Simulation summary

substrate-free ZrO2 film 6 cation layers thick, cut parallel to the (001) plane of the monoclinic P21/c crystal, 2×1 lateral cell (54 Å²), no adsorbates, 1 substitutional Hf at Zr sites, dopants in the subsurface cation layer | LDA on r2SCAN+rVV10 geometries (remark: the same calculation in r2SCAN+rVV10 missed its lab check) | segregation energy from the film's middle (negative if favorable): -0.029 eV per Hf